compound	space group	system	theory	remark	formation energy E_f [eV]
Pb4F7I	Cmcm	neutral I-on-Pb antisite (8-fold site), 24-atom cell, from the pure elements	HSE06	doubtful: the cell's symmetry or starting geometry may have kept it from a lower structure	6.38
Y₄MgTe₅	I4/m	V_Y×, vs. pure elements, 30 atoms/cell	HSE06	doubtful: it includes the strain energy of another functional's geometry	0.26
AsSeCl	-	Se_Cl× in a sheet, vs. pure elements, 36 atoms/cell	PBEsol	-	1.24
SnSrSeTe	Pmm2	Sn_Sr×, vs. pure elements, 32 atoms/cell	r2SCAN+rVV10	-	3.84